First-principles data

According to GAM, Ge2Si7C [Imm2] has a bulk modulus of 95 GPa.
At the DFT (PBEsol) level, BaMgBi2O5 [Immm] shows a ΔHf of -1.91 eV per atom.
At the HSE06 hybrid DFT level, La2IrPt3Ga4 [C222] shows an average DOS within approximately ±0.4 eV of the Fermi level of 0.460 states/eV per atom.
According to HISS, a 2D sheet of LaH2Cl [R-3m] (N = 3 layers) has an electron effective mass of 1.25 m₀.
According to r2SCAN+SOC, BaMg2Ga6 [Immm] (remark: doubtful: it includes the strain energy of another functional's geometry) has a ΔHf of -0.31 eV per atom.
According to HSE12s, GaAl2PSb2 [P3m1] has a calculated maximum gap around the Fermi energy of 0.224 eV and a calculated energy separation between the highest filled and lowest empty states of 0.224 eV.
According to r2SCAN+SOC, a mercury-for-thallium substitution in TlPdF3 [Pm-3m] (substituted fraction x = 1/8) (remark: doubtful) has a substitution energy of 1.94 eV.
According to DFT-LDA, the (100) face of BaRuRhP2 [I-4m2] (film 7.9 angstroms in thickness) (remark: doubtful: it includes the strain energy of another functional's geometry) has a surface formation energy of 1.57 J/m^2.
At the PET-OMAD-S (machine-learned potential) level, a calcium-for-magnesium substitution (site 3 of 3) in Mg9In4 [I4/m] (substituted fraction x = 1/27) shows a substitution energy of -0.34 eV.
At the GAM level, Ca substituting for Nb in A15 Nb3Sn [Pm-3n] (1 in 24) shows an average DOS within approximately ±0.4 eV of the Fermi level of 1.060 states/eV per atom.
At the MACE-MPA-0 (machine-learned potential) level, a neutral calcium monovacancy (9-fold site) in Ca5Bi3O12 [P-62m] (40-atom supercell, referenced to the pure elements) shows a formation energy E_f of 6.70 eV.
According to HSE06 hybrid DFT, a neutral gallium-on-indium antisite defect (site 1 of 2) in In2Ga3AlN6 [R3] (simulation box of 24 atoms) has a calculated maximum gap around the Fermi energy of 2.550 eV and a calculated energy separation between the highest filled and lowest empty states of 2.550 eV.
According to DFT (PBEsol), a gold-for-palladium substitution in HfPdCuIn [F-43m] (substituted fraction x = 1/8) has a substitution energy of 0.53 eV.
According to PET-OMat-S+D3(BJ) (machine-learned potential), Bi3As5Te6 [Pm] has a ΔHf of -0.04 eV per atom.
At the r2SCAN meta-GGA level, Y2Ir3CoGa4 [P-4m2] shows an average DOS within approximately ±0.4 eV of the Fermi level of 0.474 states/eV per atom.
At the GAM level, a gallium-for-aluminum substitution (next to 6 Ni) in Pt2Ni2Cu2Al9 [P-3m1] (substituted fraction x = 1/27) shows a substitution energy of -0.25 eV.